PBEsol+D3 predicts that the (010) surface of Na4TlI5 (Immm) (6.6 Å film) has a theoretical direct gap E<sub>g</sub>,dir of 3.826 eV. HSE06 hybrid DFT gives RhK<sub>4</sub>O<sub>5</sub> (I4) a lattice parameter a of 8.095 Å and a lattice constant c of 5.423 Å. vdW-DF gives a substitutional scandium impurity at the tantalum site in Mo<sub>3</sub>W<sub>2</sub>Ta<sub>3</sub> (R-3m) (1 in 12) (remark: doubtful: it includes the strain energy of another functional's geometry) a substitutional energy of 1.0 eV. BEEF-vdW gives Al<sub>4</sub>Co<sub>6</sub>WTi (Pmmm) a magnetic moment of 0.3 μB per atom. r2SCAN+rVV10 predicts that a neutral missing molybdenum atom (site 1 of 2) in Mo<sub>2</sub>TiSe<sub>6</sub> (P3m1) (36-atom cell, from the pure elements) has an E<sub>form</sub> of 5.6 eV. DFT (PBEsol) gives a (0001) film of Ge3N4 (about 8 Å thick, with Sb for the outermost N) a mean nearest-neighbor separation of 1.921 Å, a vertical distance between the top and bottom atoms of 8.923 Å and a separation between a replacement atom and the closest atom in the rest of the thin film of 3.005 Å. PET-OMAD-S (machine-learned potential) gives In<sub>6</sub>Au<sub>12</sub>Pd (R-3) an elastic tensor component C<sub>11</sub> of 102.3 GPa, an elastic tensor component C<sub>12</sub> of 79.32 GPa, an elastic tensor component C<sub>13</sub> of 92.27 GPa, an elastic tensor component C<sub>33</sub> of 139.1 GPa and an elastic tensor component C<sub>44</sub> of -4.98 GPa. r2SCAN+SOC gives Al<sub>5</sub>Nb<sub>3</sub> (P4/mmm) a D(E) averaged from about 0.4 eV below to about 0.4 eV above E<sub>F</sub> of 0.400 states/eV per atom.